Calculations on Hf$_{3}$O$_{5}$ (No. 119) with r²SCAN yield a net moment of 0.00 μB per atom.
With r²SCAN+U, we obtain for CaCu3O4 (Pm-3n) a gain of the lowest order found, collinear or not, over the try's own of 0.0 meV per magnetic atom, a gain of a non-collinear order with the crystal held of 1.2 meV per magnetic atom, a gain of a non-collinear order over the lowest collinear one of 0.0 meV per magnetic atom, a gain of a non-coplanar order over the lowest flat or collinear one of 0.0 meV per magnetic atom, a lead of the lowest order, collinear or not, over parallel spins of 74 meV per magnetic atom and a magnetisation with spins free to turn of 0.00 T.